Calculations on the β-Ga₂O₃/β-Al₀.₇₅Ga₁.₂₅O₃ interface on a (001) β-Al₀.₇₅In₀.₂₅GaO₃ substrate with a dielectric-dependent hybrid + SOC yield an electron barrier from the first layer into the second of 0.632 eV, a theoretical first layer's gap of 5.039 eV and a theoretical second layer's gap of 5.711 eV.

With r2SCAN+rVV10 with HSE06 band edges, we obtain for Cmcm SnSe(010) on Pnnm RuAs2(101) a valence offset (film less substrate) of 0.27 eV and a conduction offset (film less substrate) of -0.24 eV.

With r2SCAN+rVV10 with HSE06 band edges, we obtain for a cubic ScPtSb(110)/cubic Cu₃NbSe₄(110) junction a valence offset (film less substrate) of 1.45 eV and a conduction offset (film less substrate) of 0.07 eV.

With r2SCAN, we obtain for K on AlGaAs2(001) an interface energy of -0.31 J/m².

Calculations on an orthorhombic Cu₃Al(001)/tetragonal Ca₃BN₃(110) stack with r2SCAN+rVV10 yield a shortest distance across of 1.89 Å and an interface dipole of 2.29 eV.

With HSE06 + SOC, we obtain for the GaAs/ZnS₀.₁₈₇₅Se₀.₈₁₂₅ interface on a (110) GaAs substrate a hole barrier from the first layer into the second of 1.016 eV, a theoretical first layer's gap of 1.304 eV and a theoretical second layer's gap of 2.358 eV.

With r2SCAN, we obtain for Si(001) with a RuB₂ overlayer an interface energy of 1.13 J/m².

Calculations on a cubic InTe(100)/orthorhombic CuTe(001) stack with r2SCAN+rVV10 yield a work of separation of 0.33 J/m², a shortest distance across of 3.85 Å and a contact potential of -0.21 eV.